Computed values

ZrSn2S3Se3 [P3m1, trigonal], +1.5% [11-20] uniaxial strain
functional: SCAN+rVV10
ΔE vs. the undeformed cell: 1.420 meV atom⁻¹
σ (uniaxial, tension positive): 1.596 GPa

Ga2AlP2As [P3m1, trigonal], (0001) in-plane biaxial strain of +3.6%
functional: PBEsol
ΔE vs. the undeformed cell: 27.52 meV atom⁻¹
average in-plane stress (σxx + σyy)/2 (tensile > 0): 5.650 GPa

D022 VPt3 [I4/mmm, tetragonal], (100) in-plane biaxial strain of +2%
functional: MACE-MPA-0 (machine-learned potential)
ΔE vs. the undeformed cell: 10.95 meV atom⁻¹
average in-plane stress (σxx + σyy)/2 (tensile > 0): 5.537 GPa

Mg2C3 (magnesium sesquicarbide) [C2/m, monoclinic], +3.6% [001] uniaxial strain, lateral dimensions fixed
functional: PBEsol
ΔE vs. the undeformed cell: 6.916 meV atom⁻¹
σ (uniaxial, tension positive): 5.689 GPa

wurtzite beryllium sulphide, (11-20) in-plane biaxial strain of -0.75%
functional: SevenNet-l3i5+D3(BJ) (machine-learned potential)
ΔE vs. the undeformed cell: 0.931 meV atom⁻¹
average in-plane stress (σxx + σyy)/2 (tensile > 0): -1.424 GPa

2H-silicon carbide [P63mc, hexagonal], [11-20], [1-100] shear strain component = +1.2%
functional: PET-OMAD-S (machine-learned potential)
ΔE vs. the undeformed cell: 0.856 meV atom⁻¹
shear stress σs: 2.234 GPa

ordered CdS0.8Se0.2 [Cm, monoclinic], +1.5% [010] uniaxial strain
functional: PBEsol
ΔE vs. the undeformed cell: 0.860 meV atom⁻¹
σ (uniaxial, tension positive): 0.727 GPa

ordered MgS0.5Se0.5 [P-4m2, tetragonal], +2.4% [001] uniaxial strain
functional: vdW-DF2
ΔE vs. the undeformed cell: 1.622 meV atom⁻¹
σ (uniaxial, tension positive): 0.850 GPa

Al2ZrO5 [Cmcm], +1% biaxial strain in the (001) plane
functional: MACE-MPA-0 (machine-learned potential)
ΔE vs. the undeformed cell: 1.965 meV atom⁻¹
average in-plane stress (σxx + σyy)/2 (tensile > 0): 2.703 GPa

RaAlInTe4 [I222, orthorhombic], +2.4% [100] uniaxial strain
functional: PBEsol
ΔE vs. the undeformed cell: 2.912 meV atom⁻¹
σ (uniaxial, tension positive): 1.073 GPa

Zn2GaPN4 [I-4, tetragonal], (001) in-plane biaxial strain of +1%
functional: PBEsol
ΔE vs. the undeformed cell: 1.610 meV atom⁻¹
average in-plane stress (σxx + σyy)/2 (tensile > 0): 2.420 GPa

WNi6Zn [P4/mmm, tetragonal], (001) in-plane biaxial strain of +1%
functional: PET-OMat-S (machine-learned potential)
ΔE vs. the undeformed cell: 1.793 meV atom⁻¹
average in-plane stress (σxx + σyy)/2 (tensile > 0): 2.408 GPa

chalcopyrite ZnSiSb2, (100) in-plane biaxial strain of +0.5%
functional: SevenNet-0+D3(BJ) (machine-learned potential)
ΔE vs. the undeformed cell: 0.104 meV atom⁻¹
average in-plane stress (σxx + σyy)/2 (tensile > 0): 0.142 GPa

ordered Mg0.2Cd0.8O [I4/m, tetragonal], +2% (100) biaxial strain, out-of-plane dimension fixed
functional: HSE06
remark: doubtful: two programs disagree under PBEsol
ΔE vs. the undeformed cell: 9.499 meV atom⁻¹

HfTi2Te6 [P-31m, trigonal], -3% (0001) biaxial strain, out-of-plane dimension fixed
functional: r2SCAN+rVV10
remark: doubtful
ΔE vs. the undeformed cell: 17.39 meV atom⁻¹

HfZrGe2O8 [I-4m2, tetragonal], +1.6% (100) biaxial strain, out-of-plane dimension fixed
functional: PET-MAD-S 1.6 (machine-learned potential)
ΔE vs. the undeformed cell: 10.07 meV atom⁻¹
average in-plane stress (σxx + σyy)/2 (tensile > 0): 8.279 GPa